Simulation summary

[PET-OMat-S (machine-learned potential)] PtNi5Fe4 (Amm2): lowest optical phonon frequency at Γ (imaginary shown as negative) = 100.8 cm⁻¹
[SevenNet-l3i5 (machine-learned potential)] FeRe3Hf2 (R-3m): lowest optical phonon frequency at Γ (imaginary shown as negative) = 54.09 cm⁻¹
[r2SCAN+D3(BJ)] C16H8Br2N2O2 (P21/c): lowest optical phonon frequency at Γ (imaginary shown as negative) = 41.91 cm⁻¹
[PET-OMat-S (machine-learned potential)] Al6CuNi2Pt3 (Cmmm): lowest optical phonon frequency at Γ (imaginary shown as negative) = 73.29 cm⁻¹
[HISS] Sn3In2Cu3 (R-3m) (remark: doubtful: it relaxed to a cell whose proportions differ from the given one's by over 8%): lowest optical phonon frequency at Γ (imaginary shown as negative) = -60.51 cm⁻¹
[GFN1-xTB (tight binding)] GaAl4P3As2 (Cm): lowest optical phonon frequency at Γ (imaginary shown as negative) = 61.14 cm⁻¹
[PET-OMat-S (machine-learned potential)] Fe3Te4 (C2/m) (remark: not the ground state): lowest optical phonon frequency at Γ (imaginary shown as negative) = 84.19 cm⁻¹
[r²SCAN] Ag3Pt (Pm-3m): lowest optical phonon frequency at Γ (imaginary shown as negative) = 111.0 cm⁻¹
[PBEsol] Mo2Ta (P63/mmc): lowest optical phonon frequency at Γ (imaginary shown as negative) = 60.96 cm⁻¹
[r2SCAN+D3(BJ)] ScCsH2P2O8 (P21/c): lowest optical phonon frequency at Γ (imaginary shown as negative) = 37.38 cm⁻¹, average ε∞ = 2.744, n∞ (orientational average) = 1.657
[PET-OMat-S (machine-learned potential)] MnTiCaP2 (I-4m2) (remark: doubtful: it relaxed to a cell whose proportions differ from the given one's by over 8%): lowest optical phonon frequency at Γ (imaginary shown as negative) = 139.5 cm⁻¹
[optB88-vdW] SnNiIr2 (P4/mmm): lowest optical phonon frequency at Γ (imaginary shown as negative) = 77.58 cm⁻¹
[EAM (force field)] Pt3Mg (I4/mmm): lowest optical phonon frequency at Γ (imaginary shown as negative) = 100.4 cm⁻¹
[PBEsol] LiGeBiSe3 (P3m1): lowest optical phonon frequency at Γ (imaginary shown as negative) = 57.62 cm⁻¹
[HSE06] NbHf3CN3 (Amm2): lowest optical phonon frequency at Γ (imaginary shown as negative) = 95.28 cm⁻¹
[PET-MAD-S 1.6 (machine-learned potential)] InAlS3 (P63/mmc): lowest optical phonon frequency at Γ (imaginary shown as negative) = -70.54 cm⁻¹
[SevenNet-l3i5 (machine-learned potential)] Hg2Cd2S3Te (Pmmm): lowest optical phonon frequency at Γ (imaginary shown as negative) = -72.07 cm⁻¹
[PBEsol] Al2BaGeO6 (R-3): lowest optical phonon frequency at Γ (imaginary shown as negative) = 68.98 cm⁻¹
[PET-OMAD-S (machine-learned potential)] Ta2Nb4As3Sb3 (Cm): lowest optical phonon frequency at Γ (imaginary shown as negative) = 79.81 cm⁻¹
[AM05] Hf3Al (Pm-3n): lowest optical phonon frequency at Γ (imaginary shown as negative) = 84.27 cm⁻¹
[r2SCAN+D3(BJ)] xenon (P63/mmc), under an applied pressure of 4.5 GPa: lowest optical phonon frequency at Γ (imaginary shown as negative) = 44.57 cm⁻¹
[SevenNet-l3i5 (machine-learned potential)] Ir7Ge (Fm-3m): lowest optical phonon frequency at Γ (imaginary shown as negative) = -30.96 cm⁻¹
[PET-OMat-S (machine-learned potential)] PdHf3O (Cmcm): lowest optical phonon frequency at Γ (imaginary shown as negative) = 59.92 cm⁻¹
[PBEsol] AuGeSb (F-43m): lowest optical phonon frequency at Γ (imaginary shown as negative) = 111.0 cm⁻¹